r2SCAN-D4/SMD//B3LYP-D4 predicts that H3PO4-mediated Si–O bond hydrolysis in SiF3–OSi(OSiH3)3 (SiO2 cluster model) in water (3 additional explicit water molecules, 1 M etchant, associative mechanism) (remark: this method missed its lab check; in ωB97M-V/SMD it lies below a neighboring minimum, so is no barrier from that side) has a Gibbs energy of the third transition state relative to the separated reactants (2 H transfers, 25 °C) of 13.9 kJ/mol.
PBE0-D3(BJ)/SMD//B3LYP-D4 predicts that the rupture of the Si–N linkage upon OH⁻ attack on Si(OH)3–NHSiH3 (a molecular model of silicon nitride) in aqueous media (6 additional explicit water molecules, 1 M etchant, associative mechanism) (remark: this method missed its lab check; in ωB97M-V/SMD it lies below a neighboring minimum, so is no barrier from that side) has a Gibbs energy of the third transition state relative to the separated reactants (Si-N breaks, 25 °C) of 19.0 kJ/mol.
ωB97M-V/SMD//B3LYP-D4 gives the SiF3-SiF3 + HF reaction in water (Si–Si cleavage, cluster model of Si) (3 additional explicit water molecules, 1 M etchant, associative mechanism) (remark: this method missed its lab check; in ωB97M-V/SMD it lies below a neighboring minimum, so is no barrier from that side) a Gibbs energy of the third transition state relative to the separated reactants (Si-O forms and H transfer, 25 °C) of 6.1 kJ/mol.
ωB97M-V/C-PCM//B3LYP-D4 gives the scission by aqueous HF2⁻ of the Hf–N bond in a Hf(OH)3-NHHf(OH)3 cluster modeling the oxidized surface of hafnium nitride (3 added explicit waters, c(etchant) = 1 mol/L, via initial addition of the new group to the metal) (remark: this method missed its lab check; no saddle was found, so a constrained structure stands in for it; includes the metal's uptake of water; the metal may hold too few waters; forms with a further bridge, which can be much lower, were left out) a Gibbs energy of the third transition state relative to the separated reactants (Hf-N breaks, 25 °C) of -231.5 kJ/mol.
LC-ωPBE-D3(BJ)/SMD//B3LYP-D4 gives aqueous-phase B–O bond breaking in the B(OH)F-OSi(OH)3 borosilicate-glass cluster model by anionic HF2⁻ with NH4⁺ (reactants plus 3 explicit H2O, preformed etchant complex conc. 1 M, associative mechanism) (remark: this method missed its lab check; no saddle was found, so a constrained structure stands in for it) a Gibbs energy of the third transition state relative to the separated reactants (B-O breaks, 25 °C) of 33.3 kJ/mol.
ωB97M-V/C-PCM//B3LYP-D4 gives the reaction in water in which HF, acting with HCl, cleaves the Si–N bond of a Si(CH3)2(NH2)-NHSiH3 cluster used to model SiCN (reactants plus 3 explicit H2O, preformed etchant complex conc. 1 M, associative mechanism) (remark: this method missed its lab check; the vibrations don't confirm a saddle) a Gibbs energy of the third transition state relative to the separated reactants (Si-N breaks, 25 °C) of -67.1 kJ/mol.
ωB97M-V/C-PCM//B3LYP-D4 gives the aqueous cleavage of the Si-P bond of SiH2(OH)-PH2 (a cluster model of phosphorus-doped silicon) by F⁻ with NH4⁺ (reactants plus 3 explicit H2O, preformed etchant complex conc. 1 M, associative mechanism) (remark: this method missed its lab check; in ωB97M-V/SMD it lies below a neighboring minimum, so is no barrier from that side) a Gibbs energy of the third transition state relative to the separated reactants (H transfer, 25 °C) of 18.9 kJ/mol.
LC-ωPBE-D3(BJ)/SMD//B3LYP-D4 predicts that the Si–N scission reaction between F⁻ and a water-solvated silicon nitride cluster (Si(OH)3-NHSiH3) (6 additional explicit water molecules, 1 M etchant, associative mechanism) (remark: this method missed its lab check; in ωB97M-V/SMD it lies below a neighboring minimum, so is no barrier from that side) has a Gibbs energy of the third transition state relative to the separated reactants (H transfer, 25 °C) of 38.0 kJ/mol and a Gibbs energy of the fourth transition state relative to the separated reactants (Si-N breaks, 25 °C) of 31.3 kJ/mol.